First-principles data

r²SCAN gives the V_O–Li_Be pair in α-beryllium oxide (charge +1, atom: Be with 3 O at 1.54 to 1.55 Å, 2.1 Å from the defect) a net Bader charge on Be in the ground state of 1.70 e and a Be Bader charge variation ΔQ with respect to the perfect lattice of -0.02 e.
HSE06 on r2SCAN+rVV10 geometries predicts that Br-doped 2H-WSe₂ (P63/mmc, 6.25% of Se sites substituted, 2.0×10²¹ cm⁻³) (neutral dopants periodically arranged in the layered bulk, cell fixed to the undoped r2SCAN+rVV10 one, spin-orbit interaction omitted) (remark: not checked against measurements) has a doping-induced energy shift of the fourth-lowest CBM-derived level of 0.193 eV and a spectral weight of the 4th-lowest sublevel of the split conduction band minimum of 8 %.
ωB97X-D3(BJ) predicts that the transition state for the insertion reaction Nb(CH₃)₃Cl₂ + SiF₂ → Nb(SiF₂CH₃)(CH₃)₂Cl₂ in the gas phase (on the singlet potential energy surface) has a r_Nb–C (breaking bond) of 2.13 angstrom, a Mayer bond order of the scissile niobium–carbon bond of 1.13, a r_Nb–Si (forming bond) of 3.92 angstrom, a forming-bond Nb-Si Mayer BO of 0.07, a r_Si–C (forming bond) of 3.39 angstrom and a forming-bond Si-C Mayer BO of 0.00.
harmonic transition-state theory on RPBE//rev-vdW-DF2 predicts that SiH₄* → SiH₃* + H* on δ-Ni₂Si(100) (b < a < c), Ni-terminated, 13.4 Si nm⁻² precoverage (supercell area of 1.05 nm²) (remark: the surface itself rearranges) has a 300 °C reverse rate constant per site at unit coverages, log10(k/s⁻¹) of -4.4 and a log10 of the reaction probability per incident gas molecule at 300 °C of -9.3.
collision-limit rate theory on PW6B95-D3(BJ)//ωB97X-D3(BJ) gives the homogeneous gas-phase protolytic reaction between ScBr₃ and H₂O₂ producing Sc(OOH)Br₂ and HBr (remark: the same calculation in ωB97M-V missed its lab check on rates; no saddle was found, and the real rate may be far lower) a log10 of an upper bound on the high-pressure-limit rate coefficient in cm³ molecule⁻¹ s⁻¹ at 100 °C of -9.4, a log10 of an upper bound on the high-pressure-limit rate coefficient in cm³ molecule⁻¹ s⁻¹ at 200 °C of -9.4, a log10 of an upper bound on the high-pressure-limit rate coefficient in cm³ molecule⁻¹ s⁻¹ at 300 °C of -9.4 and a log10 of an upper bound on the high-pressure-limit rate coefficient in cm³ molecule⁻¹ s⁻¹ at 400 °C of -9.3.
HISS predicts that a Si dangling bond back-bonded to three Si atoms near the Al₂O₃/Si(001) interface (0.5 Å into the Si from interface 2, the lower (001) face of Si against Al2O3, total charge 0, reaction: Si-H + H2O → Si-OH + H2) (remark: one path at one site in one model; the reactants have a lower arrangement; not checked against measurements) has an E(initial) w.r.t. isolated passivated site (q = 0) + gas-phase H₂O of -0.25 eV.
LAK ΔSCF on r2SCAN geometries predicts that an O atom (of a hydroxyl; neighbours Ga at 1.88 Å (which has 5 O), Ga at 1.98 Å (5 O); H at 0.969 Å; 0.97 Å from the defect) at interstitial H (charge -1; as a hydroxyl; nearest metals Ga at 2.3 Å, Ga at 2.3 Å, Zn at 2.8 Å, Zn at 3.0 Å and In at 3.0 Å) in In-Ga-Zn oxide (amorphous, 1:2:1 metal atomic ratio) (remark: a learned potential made the glass; metals trap two of the electrons, and in HSE06 such forms are almost never as stable as charge +1; includes a lasting rearrangement of the glass; without the cell's charged background, about 0.2 eV higher per unit of positive charge) has an E_B(O 1s) − ⟨E_B(O 1s, defect-free film)⟩ of 0.79 eV.
r2SCAN+rVV10 gives the reaction Ge-Se + H2 → Ge-H + H-Se of one molecule with one Ge-Se bond in amorphous GeSe (at one 2.4 Å bond picked for a low product, with the attacked Ge bonded to 4 Se, and the leaving Se to 2 Ge at an angle of 94° to the bond) (remark: a learned potential made the glass) a zero-point energy correction to the pre-reaction complex energy (relative to the free gas and the empty glass) of 0.08 eV, a zero-point energy correction to the transition-state energy relative to the free gas and the empty glass of 0.03 eV and a ΔE_ZPE for the reaction (starting from the free gas and the empty glass) of 0.12 eV.